1. zinc-blende SiC, B incorporated on the C sublattice next to H in an interstitial position, 3C polytype, charge +1, spin 1/2, about C2v symmetry, nucleus: C with 4 Si at 1.88 to 1.90 Å, 3.1 Å from the atom with the most spin, mean of 2 alike: HSE06 hybrid DFT (remark: probably depends on the cell's size) A(¹³C) principal value (smallest in magnitude) 1.02 MHz, intermediate-magnitude principal value of the ¹³C hyperfine tensor 1.11 MHz, ¹³C hyperfine principal value Azz (largest in magnitude) 26.0 MHz, part of the ¹³C hyperfine constant a_iso due to core-electron spin polarization -9.40 MHz